Computed values

tetragonal dinickel boride (Ni2B) (I4/mcm, #140) by HSE03 → lowest optical phonon at the zone centre (negative if imaginary) 132.2 cm⁻¹
tetragonal ordered Sn0.25Si0.75 (P-4m2, #115), at p = 0.5 GPa by r2SCAN meta-GGA → lowest optical phonon at the zone centre (negative if imaginary) 106.7 cm⁻¹, mean lattice thermal conductivity at 300 K 61.98 W/(m K), lattice thermal conductivity across the c axis at 300 K 68.40 W/(m K), lattice thermal conductivity along the c axis at 300 K 49.14 W/(m K), mean lattice thermal conductivity at 300 K with a single isotope of each element 69.49 W/(m K)
tetragonal CdAgZr2 (P4/mmm, #123), keeping the Zr2AgZn lattice by HSE06 hybrid DFT → lowest optical phonon at the zone centre (negative if imaginary) 105.1 cm⁻¹
rhombohedral SnCdPb2Te4 (R-3m, #166) by PET-OMat-S (machine-learned potential) → lowest optical phonon at the zone centre (negative if imaginary) 19.63 cm⁻¹
BaLaAgS3 (Cmcm), -3% uniaxial strain along [001] by GGA-PBEsol → lowest optical phonon at the zone centre (negative if imaginary) 49.70 cm⁻¹
orthorhombic ordered W0.25Mo0.75Te2 (Imm2, #44), under biaxial strain of -1.5% in the (010) plane by rVV10 → lowest optical phonon at the zone centre (negative if imaginary) 22.55 cm⁻¹
hexagonal Ti3N (P6322, #182) by GFN1-xTB (tight binding) → lowest optical phonon at the zone centre (negative if imaginary) 161.7 cm⁻¹
tetragonal Ni3Nb2Mg (P4/mmm, #123) by HISS → lowest optical phonon at the zone centre (negative if imaginary) 97.09 cm⁻¹
rhombohedral Sb3Se2 (R-3m, #166), under biaxial strain of -3.6% in the (0001) plane by GGA-PBEsol → lowest optical phonon at the zone centre (negative if imaginary) 41.18 cm⁻¹
orthorhombic ZrCl3Br (Pmn21, #31), keeping the SnCl3Br lattice by r2SCAN+D3(BJ) → lowest optical phonon at the zone centre (negative if imaginary) 35.80 cm⁻¹
monoclinic Nb3TiS8 (C2/m, #12) by r2SCAN+D3(BJ) → lowest optical phonon at the zone centre (negative if imaginary) 108.6 cm⁻¹
HfW3Se7Te (P3m1) by rVV10 → lowest optical phonon at the zone centre (negative if imaginary) 12.69 cm⁻¹